Calculated properties

| Crystal | Symmetry | Method | Result |
|---|---|---|---|
| Li4Co5SnO12 | C2/m | r2SCAN+U | density of states effective mass for electrons 26 mₑ; N_c at 300 K 3.2e+21 per cm³; energy separation to the next conduction band of the same spin 0.03 eV; hole effective mass 8.8 mₑ; DOS effective mass m*_DOS (holes) 12 mₑ; effective density of states at the valence band edge at 300 K 1.1e+21 per cm³ |
| K3TlBr4 | No. 139 | r2SCAN+rVV10 | nearest-neighbour bond length d(K–Br) 3.24 angstrom; nearest-neighbour bond length d(Tl–Br) 3.28 angstrom |